| Compound | Theory | Remark | Result |
|---|---|---|---|
| decomposition of adsorbed CH$_2$C(C)O to adsorbed CH$_2$CO and adsorbed atomic carbon on the Rh(111) surface | harmonic transition-state theory on rev-vdW-DF2 | this method missed its lab check on barriers | log10(k$_f$/s⁻¹) at 200 °C 8.3; log10(k$_f$/s⁻¹) at 300 °C 9.3; log10(k$_f$/s⁻¹) at 400 °C 10.0; log10(k$_{rev}$/s⁻¹) at 300 °C, per site at unit coverages 6.0 |
| Al(N(CH$_3$)$_2$)2(Cp)* → Al(N(CH$_3$)$_2$)(Cp)* + N(CH$_3$)$_2$* on the Al/Co-terminated CoAl(110) surface | harmonic transition-state theory on rev-vdW-DF2 | this method missed its lab check on barriers; the program warned about an electronic state | log10(k$_f$/s⁻¹) at 200 °C 6.5; log10(k$_f$/s⁻¹) at 300 °C 7.7; log10(k$_f$/s⁻¹) at 400 °C 8.6 |
| step in which adsorbed MoO$_2$(CH$_3$)Cl and adsorbed H react to give adsorbed MoO$_2$Cl and adsorbed CH$_4$ on Mo(111) | harmonic transition-state theory on optB88-vdW//rev-vdW-DF2 | the same calculation in rev-vdW-DF2 missed its lab check on barriers | log10(k$_f$/s⁻¹) at 200 °C, per site at unit coverages 4.0; log10(k$_f$/s⁻¹) at 300 °C, per site at unit coverages 5.8; log10(k$_f$/s⁻¹) at 400 °C, per site at unit coverages 7.0; log10(k$_{rev}$/s⁻¹) at 300 °C, per site at unit coverages 4.2 |
| reaction (MeCp)* → cyclo[C(CH2)CHCHCHCH]* + H* on Ir(211) | harmonic transition-state theory on rev-vdW-DF2 | this method missed its lab check on barriers | log10(k$_f$/s⁻¹) at 200 °C 7.9; log10(k$_f$/s⁻¹) at 300 °C 8.9; log10(k$_f$/s⁻¹) at 400 °C 9.7; log10(k$_{rev}$/s⁻¹) at 300 °C, per site at unit coverages 3.8 |
| CH$_3$NC(CH$_3$)NCH$_2$* dissociation to CH$_3$NC(CH$_3$)NCH* + H* at the (0001) surface of ruthenium | harmonic transition-state theory on rev-vdW-DF2 | this method missed its lab check on barriers | log10(k$_f$/s⁻¹) at 200 °C 9.4; log10(k$_f$/s⁻¹) at 300 °C 10.0; log10(k$_f$/s⁻¹) at 400 °C 10.5; log10(k$_{rev}$/s⁻¹) at 300 °C, per site at unit coverages 7.2; log10 of the probability of reaction per surface impingement from the gas at 300 °C 0.0 |
| SiHI* → SiH* + I* on the Si-terminated C54-TiSi$_2$(111) surface | harmonic transition-state theory on optB88-vdW//rev-vdW-DF2 | the same calculation in rev-vdW-DF2 missed its lab check on barriers | log10(k$_f$/s⁻¹) at 200 °C 8.6; log10(k$_f$/s⁻¹) at 300 °C 9.3; log10(k$_f$/s⁻¹) at 400 °C 9.9; log10(k$_{rev}$/s⁻¹) at 300 °C, per site at unit coverages 9.2 |
| the reaction CH3CH(CH3)NC(CH3)(O)NCH(CH3)CH3* → CH3CH(CH3)NC(CH3)(O)NC(CH3)CH3* + H* on Co(0001) | harmonic transition-state theory on r2SCAN+rVV10//rev-vdW-DF2 | the same calculation in rev-vdW-DF2 missed its lab check on barriers | log10(k$_f$/s⁻¹) at 200 °C 9.0; log10(k$_f$/s⁻¹) at 300 °C 9.7; log10(k$_f$/s⁻¹) at 400 °C 10.1; log10(k$_{rev}$/s⁻¹) at 300 °C, per site at unit coverages 7.4 |
| NC(O)O* dissociation to NCO* + O* at the (111) surface of copper | harmonic transition-state theory on RPBE//rev-vdW-DF2 | - | log10(k$_f$/s⁻¹) at 200 °C 8.8; log10(k$_f$/s⁻¹) at 300 °C 9.5; log10(k$_f$/s⁻¹) at 400 °C 10.0; log10(k$_{rev}$/s⁻¹) at 300 °C, per site at unit coverages 1.7 |
| reaction Al(N(CH3)2)2(Cp)* → Al(N(CH3)2)2* + (Cp)* on Al-terminated θ-CuAl2(001) | harmonic transition-state theory on rev-vdW-DF2 | this method missed its lab check on barriers | log10(k$_f$/s⁻¹) at 200 °C 6.0; log10(k$_f$/s⁻¹) at 300 °C 7.2; log10(k$_f$/s⁻¹) at 400 °C 8.0; log10(k$_{rev}$/s⁻¹) at 300 °C, per site at unit coverages 5.0; log10 of the probability of reaction per surface impingement from the gas at 300 °C 0.0 |
| dissociation of cyclo[CH$_2$CH$_2$CH$_2$CH$_2$CH$_2$CH$_2$CH$_2$CH$_2$]* into cyclo[CH$_2$CH$_2$CH$_2$CH$_2$CH$_2$CH$_2$CH$_2$CH]* and H* on the Si-terminated IrSi(011) surface (axes b < a < c) | harmonic transition-state theory on optB88-vdW//rev-vdW-DF2 | the same calculation in rev-vdW-DF2 missed its lab check on barriers | log10(k$_f$/s⁻¹) at 200 °C 0.8; log10(k$_f$/s⁻¹) at 300 °C 2.8; log10(k$_f$/s⁻¹) at 400 °C 4.2; log10(k$_{rev}$/s⁻¹) at 300 °C, per site at unit coverages 0.9; log10 of the probability of reaction per surface impingement from the gas at 300 °C -7.1 |
| CH$_3$NH$_2$(a) → CH$_3$(a) + NH$_2$(a) at the Al-terminated RuAl(100) surface | harmonic transition-state theory on optB88-vdW//rev-vdW-DF2 | the same calculation in rev-vdW-DF2 missed its lab check on barriers; the program warned about an electronic state | log10(k$_f$/s⁻¹) at 200 °C -3.4; log10(k$_f$/s⁻¹) at 300 °C -0.4; log10(k$_f$/s⁻¹) at 400 °C 1.7 |
| the reaction Ti(N(CH3)2)2(CH3)Cl* + H* → Ti(N(CH3)2)2Cl* + CH4* on Al-terminated Al3Ti(110) | harmonic transition-state theory on r2SCAN+rVV10//rev-vdW-DF2 | the same calculation in rev-vdW-DF2 missed its lab check on barriers | log10(k$_f$/s⁻¹) at 200 °C, per site at unit coverages 5.0; log10(k$_f$/s⁻¹) at 300 °C, per site at unit coverages 6.5; log10(k$_f$/s⁻¹) at 400 °C, per site at unit coverages 7.6; log10(k$_{rev}$/s⁻¹) at 300 °C, per site at unit coverages -2.3 |
| CH$_3$CH(CH$_2$)CH$_3$ transfer from adsorbed Ta(CH$_3$CH(CH$_2$)CH$_3$)Cl$_4$ to the Al-terminated Al$_3$Ta(110) surface to leave adsorbed TaCl$_4$ | harmonic transition-state theory on RPBE//rev-vdW-DF2 | - | log10(k$_f$/s⁻¹) at 200 °C 5.5; log10(k$_f$/s⁻¹) at 300 °C 6.8; log10(k$_f$/s⁻¹) at 400 °C 7.7 |
| *CH$_2$CCHC → *CH$_2$CCC + *H on the Ni/Si-terminated NiSi(111) facet | harmonic transition-state theory on r2SCAN+rVV10//rev-vdW-DF2 | the same calculation in rev-vdW-DF2 missed its lab check on barriers | log10(k$_f$/s⁻¹) at 200 °C -0.8; log10(k$_f$/s⁻¹) at 300 °C 1.7; log10(k$_f$/s⁻¹) at 400 °C 3.4; log10(k$_{rev}$/s⁻¹) at 300 °C, per site at unit coverages -2.4 |
| reaction Mo((CH3)3CN)2(N(CH3)2)* → Mo((CH3)3CN)2* + N(CH3)2* on Mo/N-terminated β-Mo2N(001) | harmonic transition-state theory on r2SCAN+rVV10//rev-vdW-DF2 | the same calculation in rev-vdW-DF2 missed its lab check on barriers; the program warned about an electronic state | log10(k$_f$/s⁻¹) at 200 °C 6.2; log10(k$_f$/s⁻¹) at 300 °C 7.6; log10(k$_f$/s⁻¹) at 400 °C 8.5; log10(k$_{rev}$/s⁻¹) at 300 °C, per site at unit coverages 5.3 |
| reaction Hf(HN(CH3)2)(N(CH3)2)(NH)* → Hf(N(CH3)2)(NH)* + HN(CH3)2* on Hf/N-terminated HfN(100) | harmonic transition-state theory on r2SCAN+rVV10//rev-vdW-DF2 | the same calculation in rev-vdW-DF2 missed its lab check on barriers; the program warned about an electronic state | log10(k$_f$/s⁻¹) at 200 °C 4.4; log10(k$_f$/s⁻¹) at 300 °C 6.0; log10(k$_f$/s⁻¹) at 400 °C 7.1; log10(k$_{rev}$/s⁻¹) at 300 °C, per site at unit coverages 5.5 |